Calculated properties

At the r²SCAN+U+rVV10 level, V3TeCl7 (P3m1, No. 156) shows a field gradient Vzz (V) of 6.97 ×10²¹ V/m², a field gradient's asymmetry (V) of 0.06, a quadrupole coupling size (V) of 8.77 MHz, a highest NQR line (V) of 1.88 MHz, a field gradient Vzz (Te) of -3.63 ×10²¹ V/m² and a field gradient's asymmetry (Te) of 0.07.
According to r²SCAN+rVV10, Bi3Pt4Sr2Sb (P-4m2, No. 115) has a permittivity at 633 nm (ε1) of -3.4 and a permittivity at 633 nm (ε2) of 16.
According to r2SCAN meta-GGA, Zn2AuCu (P4/mmm, No. 123) has a calculated band gap of 0.00 eV.
At the r²SCAN+rVV10 level, SrCaPI (R3m) shows a mean electron effective mass of 0.45 electron masses.